Crystal, Symmetry, Method, N(E) within ~0.2 eV of EF [states/eV per atom]
MoTiHfN3, P3m1, LDA, 0.484